Calculated properties

1. TaAs$_2$ [#12], V$_{As}^{0}$ (8-fold site), supercell size: 36 atoms: HSE06 theoretical gap between the highest occupied and lowest unoccupied levels 0.000 eV
2. Al$_5$ScN$_6$ [#157], V$_{Al}^{0}$ (site 2 of 2), supercell size: 36 atoms: CAM-B3LYP theoretical gap between the highest occupied and lowest unoccupied levels 3.836 eV, M$_{tot}$ per cell 3 μ_B, largest local spin magnetic moment μ$_{spin}$ 0.618 μ_B
3. TiCaF$_5$ [#15], Cl$_{F}$ (site 1 of 3), sublattice concentration 1/20: HSE06 theoretical gap between the highest occupied and lowest unoccupied levels 3.217 eV, M$_{tot}$ per cell 4 μ_B, largest local spin magnetic moment μ$_{spin}$ 0.760 μ_B
4. akimotoite (MgSiO$_3$), Fe$_{Mg}$, sublattice concentration 1/8: HSE06 theoretical gap between the highest occupied and lowest unoccupied levels 3.997 eV, M$_{tot}$ per cell 4 μ_B, largest local spin magnetic moment μ$_{spin}$ 3.659 μ_B
5. In$_8$P$_5$As$_2$Sb [#38], V$_{P}^{0}$ (site 1 of 2), supercell size: 32 atoms: PBEsol theoretical gap between the highest occupied and lowest unoccupied levels 0.000 eV
6. Ga$_2$TeSe [#2], V$_{Te}^{0}$ (site 2 of 2), supercell size: 32 atoms: rVV10 theoretical gap between the highest occupied and lowest unoccupied levels 0.067 eV
7. SnGeSi [#119], C$_{Ge}$, C doping level: 25%: B1WC (remark: doubtful: the run may have ended in a false, metastable or unconverged electronic or spin state) theoretical gap between the highest occupied and lowest unoccupied levels 0.000 eV
8. AgRuCa$_2$O$_6$ [#146]: AM05 theoretical gap between the highest occupied and lowest unoccupied levels 0.000 eV
9. chalcopyrite CdGeAs2 [I-42d], Si substituting for As, 1 in 16: PBEsol theoretical gap between the highest occupied and lowest unoccupied levels 0.000 eV
10. Sn$_3$GeSi$_8$ [#156]: SCAN+rVV10 theoretical gap between the highest occupied and lowest unoccupied levels 0.119 eV
11. PbSnS$_2$ [#47]: WC theoretical gap between the highest occupied and lowest unoccupied levels 0.000 eV
12. Hf$_5$S$_3$Se$_7$ [#156], I$_{S}$ (site 1 of 3), sublattice concentration 1/9: BEEF-vdW theoretical gap between the highest occupied and lowest unoccupied levels 0.000 eV
13. Ga$_2$InP$_3$ [#156], Si$_{Ga}$ (site 3 of 4), sublattice concentration 1/12: r2SCAN theoretical gap between the highest occupied and lowest unoccupied levels 0.000 eV
14. AlAgS$_2$ [#156], Sn$_{S}$ (4-fold site), sublattice concentration 1/18: PBEsol theoretical gap between the highest occupied and lowest unoccupied levels 0.000 eV
15. SnGe$_7$Si$_4$ [#6], V$_{Ge}^{0}$ (site 2 of 7), supercell size: 24 atoms: GFN1-xTB (tight binding) theoretical gap between the highest occupied and lowest unoccupied levels 0.000 eV
16. SiC$_2$N$_4$ [#224], Cu$_{Si}$, sublattice concentration 1/4: B1WC (remark: doubtful: the result may have an error that comes from the set-up or the analysis) theoretical gap between the highest occupied and lowest unoccupied levels 0.000 eV
17. Sb$_2$AsS$_2$ [#12], Zn$_{S}$ (3-fold site), Zn doping level: 12.5%: LDA theoretical gap between the highest occupied and lowest unoccupied levels 0.193 eV
18. SnZrO3 [R-3], neutral O vacancy, 40-atom cell: CAM-B3LYP theoretical gap between the highest occupied and lowest unoccupied levels 4.464 eV
19. ZnHgSeTe [#160], V$_{Hg}^{0}$ (next to 3 Se and 1 Te), supercell size: 32 atoms: PBEsol theoretical gap between the highest occupied and lowest unoccupied levels 0.000 eV
20. HfGe$_4$SiN$_8$ [#160], C$_{N}$ (next to 1 Si), sublattice concentration 1/32: PBEsol theoretical gap between the highest occupied and lowest unoccupied levels 0.270 eV
21. Ruddlesden-Popper TiSr$_2$O$_4$, Ta$_{Ti}$, sublattice concentration 1/9: DD-r2SCANH theoretical gap between the highest occupied and lowest unoccupied levels 0.000 eV
22. YSc5InN7 [Cm], neutral N vacancy (site 2 of 7), 28-atom cell: PBEsol theoretical gap between the highest occupied and lowest unoccupied levels 0.000 eV
23. VMo$_2$WTe$_8$ [#156], Te$_{i}^{0}$, supercell size: 36 atoms: HSE06 (remark: doubtful: the cells may differ in a second way, such as a distortion that only some of them made, so their differences needn't come from the stated change) theoretical gap between the highest occupied and lowest unoccupied levels 0.199 eV
24. Si2CN4 [Pc], Te substituting for N (3-fold site), 1 in 16: AM05 theoretical gap between the highest occupied and lowest unoccupied levels 0.702 eV